Ba6Mg2Bi [P-62m, hexagonal]
functional: r2SCAN+rVV10
density ρ: 4.10 g/cc
decomposition energy (negative if stable): 55 meV/atom
cohesive energy: 2.49 eV atom⁻¹
DOS(EF): 0.68 per eV per atom

MgAlSi10BO24 [P1, triclinic]
functional: r²SCAN
density ρ: 1.58 g/cc
decomposition energy (negative if stable): 109 meV/atom
cohesive energy: 6.33 eV atom⁻¹

CdBeS2 [Pca2_1, orthorhombic]
functional: r2SCAN+rVV10
density ρ: 4.08 g/cc
decomposition energy (negative if stable): 28 meV/atom
cohesive energy: 3.83 eV atom⁻¹

Sb4Te [P-3m1, trigonal]
functional: r2SCAN+D4
density ρ: 6.32 g/cc
decomposition energy (negative if stable): 45 meV/atom
DOS(EF): 0.30 per eV per atom

Pd2SiSe4 [I4/m, tetragonal]
functional: rev-vdW-DF2
density ρ: 5.82 g/cc
decomposition energy (negative if stable): 28 meV/atom

YFe5As [P4/nmm, tetragonal]
functional: r²SCAN
density ρ: 7.07 g/cc
decomposition energy (negative if stable): 193 meV/atom
cohesive energy: 4.66 eV atom⁻¹
DOS(EF): 0.72 per eV per atom

KY2CuTeSe3 [Cmcm]
functional: r2SCAN+rVV10
density ρ: 5.02 g/cc
decomposition energy (negative if stable): 5 meV/atom
cohesive energy: 4.72 eV atom⁻¹

TaHO2 [R3m, rhombohedral]
functional: r2SCAN+rVV10
density ρ: 9.19 g/cc
decomposition energy (negative if stable): 374 meV/atom
cohesive energy: 5.94 eV atom⁻¹

Ca3NF3 [Pm-3m, cubic]
functional: r2SCAN+rVV10
density ρ: 2.94 g/cc
decomposition energy (negative if stable): 42 meV/atom
cohesive energy: 5.13 eV atom⁻¹

ordered Cd0.5Zn0.5Te [I-42d, tetragonal]
functional: r2SCAN+rVV10
density ρ: 5.77 g/cc
cohesive energy: 2.53 eV atom⁻¹

ReCo3Ge5Te3 [Pc, monoclinic]
functional: r²SCAN
density ρ: 8.31 g/cc
decomposition energy (negative if stable): 154 meV/atom
cohesive energy: 3.96 eV atom⁻¹

YNiPt2 [P63/mmc]
functional: r²SCAN
density ρ: 12.32 g/cc
decomposition energy (negative if stable): 142 meV/atom
cohesive energy: 5.80 eV atom⁻¹
DOS(EF): 0.61 per eV per atom

NiPd7 [Fm-3m]
functional: r²SCAN
density ρ: 11.48 g/cc

magnesium difluoride [P2/m, monoclinic]
functional: GGA-PBEsol
density ρ: 2.86 g/cc
decomposition energy (negative if stable): 87 meV/atom
observed: MgF2 (P42/mnm): density = 3.13 g/cm³ (293 K)

KBa7Hf8N16 [Amm2]
functional: r²SCAN
density ρ: 7.69 g/cc
decomposition energy (negative if stable): 44 meV/atom
cohesive energy: 5.95 eV atom⁻¹
DOS(EF): 0.32 per eV per atom

Ba2CaSi2O5Br4 [P42_12, tetragonal]
functional: r²SCAN
density ρ: 3.69 g/cc
decomposition energy (negative if stable): 72 meV/atom
cohesive energy: 5.32 eV atom⁻¹